DFT results

Langmuir–Hinshelwood step Al(N(CH3)2)* + H* -> Al* + HN(CH3)2* over Al-terminated Ni2Al3(10-11); rev-vdW-DF2 (remark: the saddle is only one stage's, and another may be higher; DFT didn't follow the whole path); Al-N bond length in the transition state (breaking bond) 1.91 Å; transition-state N–H distance for the bond being formed 1.47 Å; magnitude of the TS imaginary frequency with the slab atoms held fixed 1247 1/cm; net QTAIM charge on the adsorbate in the transition state -0.47 e; ZPE difference between transition state and initial state -0.05 eV